At the r2SCAN meta-GGA level, orthorhombic Pd3Zn2 [Cmmm, No. 65] shows an atomic volume of 14 Å3/atom.
At the HSE06+D3 level, triclinic AsSSi [P-1, No. 2] (remark: with a line 91% as strong at 217 cm⁻¹) shows a Raman shift of the strongest line from 150 to 450 cm⁻¹ calculated with HSE06 of 361 cm⁻¹.
At the r²SCAN+rVV10 level, orthorhombic BiLiTe2 [Fdd2, No. 43] shows a modulus of rigidity of 17 GPa and a Young's modulus E of 43 GPa.
At the Boltzmann equation in PET-MAD, on a structure that the potential relaxed and DFT didn't level, rhombohedral O6Ta3Ti [R-3, No. 148] (temperature: 300, grain: 50) shows a mean phonon thermal conductivity κ_ph at 300 K and 50 nm grain size from the Boltzmann transport equation with a machine-learned interatomic potential of 2.65 W/(m·K).